First-principles data

Hf2Zr4B3C (space group C2)
functional: PET-OMAD-S (machine-learned potential)
remark: without LO-TO splitting
highest zone-center phonon frequency: 557 cm-1

MgZr2Al (space group P4/mmm)
functional: r²SCAN
density of states within about 0.2 eV of the Fermi level: 0.819 states/eV per atom
mean Fermi velocity: 3.300 10⁵ m/s
Drude plasma energy (mean over directions): 4.060 eV
Drude plasma energy (in the basal plane): 4.429 eV
Drude plasma energy (along c): 3.197 eV
resistivity times mean free path, ρλ (mean over directions): 12.01 10⁻¹⁶ Ω m²

WRu2Co (space group P4/mmm)
functional: r²SCAN
phonon-limited resistivity at 300 K: 13 μΩ cm

YSc2AlN4 (space group R-3m), under 9 GPa pressure
functional: GGA-PBEsol
lowest optical phonon at the zone centre (negative if imaginary): 149.4 cm⁻¹

Ga2GeTe4 (space group C2/m)
functional: TM
remark: doubtful: it includes the strain energy of another functional's geometry
formation energy: -0.1 eV/atom

Ba2Sc2O5 (space group P4/mmm)
functional: GGA-PBEsol
volume: 15 Å³/atom

CaNiC2 (space group Amm2)
functional: DFT-LDA
formation energy: -0.2 eV/atom

AgBGeO4 (space group I-4)
functional: GGA-PBEsol
calculated smallest direct gap: 2.084 eV